First-principles data

diplatinum silicide (Pt2Si) (I4/mmm, No. 139), ideal stoichiometry by PBEsol + transition-state theory with r2SCAN vibrations (remark: the same calculation in r2SCAN missed its lab check on diffusion in compounds; a lower path may exist) → Arrhenius activation energy at 300 °C of the net-transport (not tracer) diffusivity of Pt (in the basal plane) 2.59 eV, log10 of the net-transport (not tracer) diffusivity of Pt in cm²/s at 100 °C (in the basal plane) -37.0, log10 of the net-transport (not tracer) diffusivity of Pt in cm²/s at 300 °C (in the basal plane) -24.8, log10 of the net-transport (not tracer) diffusivity of Pt in cm²/s at 400 °C (in the basal plane) -21.4
Pt2Al3 (P-3m1, No. 164), ideal stoichiometry by RPBE + transition-state theory with r2SCAN vibrations (remark: the same calculation in r2SCAN missed its lab check on diffusion in compounds; a lower path may exist) → Arrhenius activation energy at 300 °C of the net-transport (not tracer) diffusivity of Pt (along c) 4.16 eV, log10 of the net-transport (not tracer) diffusivity of Pt in cm²/s at 100 °C (along c) -55.7, log10 of the net-transport (not tracer) diffusivity of Pt in cm²/s at 300 °C (along c) -36.1, log10 of the net-transport (not tracer) diffusivity of Pt in cm²/s at 400 °C (along c) -30.6
PtAl (P2_13, No. 198), 0.2 at.% Al-rich by PBEsol + transition-state theory with r2SCAN vibrations (remark: the same calculation in r2SCAN missed its lab check on diffusion in compounds; a lower path may exist) → Arrhenius activation energy at 300 °C of the net-transport (not tracer) diffusivity of Pt 2.79 eV, log10 of the net-transport (not tracer) diffusivity of Pt in cm²/s at 100 °C -40.0, log10 of the net-transport (not tracer) diffusivity of Pt in cm²/s at 300 °C -26.8, log10 of the net-transport (not tracer) diffusivity of Pt in cm²/s at 400 °C -23.2